Calculated properties

Q: What does PBEsol give for substitutional Co on the Ti site at a prismatic ⟨a⟩ edge dislocation in hexagonal Ti (P6$_3$/mmc) (Burgers vector 1/3⟨11-20⟩, line along [0001], glide plane (1-100), one defect per 9.2 Å of line)?
A: The shortest bond length of Co at the dislocation core is 2.31 Å, the Löwdin atomic charge of Co at the dislocation core is 0.19 e, the distance from the dislocation core center to the most stable site is 1.3 Å and the excess Voronoi volume of its most stable site in the clean dislocation core is -4.4 %.

Task: estimate the r²SCAN-D4//ωB97X-D3(BJ) result for gaseous La(NH2)3 (name: triamidolanthanum) (remark: not checked against measurements).
Answer: vertical ionisation energy (VIE) 7.42 eV, IP_ad 7.22 eV, adiabatic electron affinity EA_ad 0.28 eV and anion vertical detachment energy 0.43 eV

Task: estimate the r²SCAN+rVV10 result for Ni_4 cluster on uncovered β-Si$_3$N$_4$(0001) (lowest heaped or upright form) (remark: an atom lies within the surface; the surface is metastable, as it has a lower form).
Answer: closest Ni···Ni contact within the cluster 2.32 Å, nearest-neighbor distance to a surface N atom 1.89 Å, q$_B$(cluster) 1.27 e, sum of the Hirshfeld spin moments of the cluster atoms 5.1 μ_B and cluster adhesion energy referenced to the unrelaxed gas-phase cluster in its supported shape (positive means bound) 10.79 eV

Task: estimate the r²SCAN + harmonic transition-state theory result for a regular Hf-O bond near the interface of monoclinic HfO2(001) on amorphous SiO2 (0.3 Å into the monoclinic HfO2 from interface 1, total charge 0, reaction: Hf-O + H2 → Hf-H + H-O) (remark: one path at one site in one model; only H's modes are counted; no tunnelling; not checked against measurements).
Answer: ratio of forward rate constants for H and D, k$_f$(H)/k$_f$(D), at 125 °C 1.4, ratio of forward rate constants for H and D, k$_f$(H)/k$_f$(D), at 400 °C 1.7, k$_H$/k$_D$ for the reverse reaction at 125 °C 3.6 and k$_H$/k$_D$ for the reverse reaction at 400 °C 2.3

Task: estimate the r2SCAN result for copper replacing gallium (Cu$_{\mathrm{Ga}}$) in monoclinic Ga$_2$O$_3$ (octahedral Ga site, neutral, 2 unpaired electrons).
Answer: distance of the copper atom from its nominal lattice position 0.05 Å

Task: estimate the harmonic transition-state theory on optB88-vdW//rev-vdW-DF2 result for the reaction RuCp2* → Ru(cyclo[CCHCHCHCH])(Cp)* + H* on Al-terminated RuAl(100) precovered with 5.0 C2H5 per nm² (1.61 nm² cell) (remark: the same calculation in rev-vdW-DF2 missed its lab check on clean surfaces' barriers; may be too fast, as any rise to the separated fragments isn't counted).
Answer: log₁₀ of the forward rate constant k$_f$ (s⁻¹) at 200 °C -8.9, log₁₀ of the forward rate constant k$_f$ (s⁻¹) at 300 °C -5.3, log₁₀ of the forward rate constant k$_f$ (s⁻¹) at 400 °C -2.7 and log10 γ (reaction probability per gas-phase collision with the surface, no blocking by the layer, 300 °C) -16.3

Task: estimate the optB88-vdW//rev-vdW-DF2 result for CO$_2$* dissociation to CO* + O* on O/Rh(111) with an initial coverage of 6.0 O atoms/nm² (1.01 nm² cell) (remark: not checked against measurements).
Answer: reaction energy relative to isolated adsorbed species, without coadsorbate interactions -0.01 eV

Q: What does r²SCAN+rVV10 give for the band of the rock of CH3 bonded to Si (mixed with the wag of SiH2 bonded to C and Si; the higher in wavenumber of 2 such; 2 modes per cell) at the reacting site after the step SiH3CH3(g) → SiH2CH3* + H* (at two bonded surface atoms (bare Si and bare Si)) on Si(110) covered with hydrogen except at the reacting site (1.3 nm² cell) (remark: not checked against measurements; this method's intensities are noisy on Si and Ge, and weak ones by twofold or more; the product may have lower forms)?
A: The integrated IR absorption intensity per cell, polarised along the surface normal is 100 km/mol.